First-principles data

When Mg interstitial at the perfect screw (0°) dislocation in Si (Fd-3m) (Burgers vector 1/2⟨110⟩, line along ⟨110⟩, core structure: glide set, reconstructed with a double period, one defect per 15.4 Å of line) is calculated with DFT (r2SCAN) (remark: this method missed its lab check; the clean core has a lower form, which was corrected for; an electronic state is unsure), the binding energy to the dislocation (positive if they attract, Fermi level 0.21 eV above the valence band) is 1.07 eV and the binding energy to the dislocation (positive if they attract, Fermi level 0.57 eV above the valence band) is 1.61 eV.
When As on N's site at the threading edge (a-type) dislocation in AlN (P63mc) (Burgers vector 1/3⟨11-20⟩, line along [0001], glide plane (1-100), core structure: 4 ring, one defect per 10.0 Å of line) is calculated with dielectric-dependent r2SCAN hybrid on r2SCAN geometries (remark: the same calculation in r2SCAN missed its lab check in Si; the clean core has a lower form, which was corrected for; the core shifts or is rebuilt, so it depends on the defects' spacing), the binding energy to the dislocation (positive if they attract, charge 0) is 4.59 eV.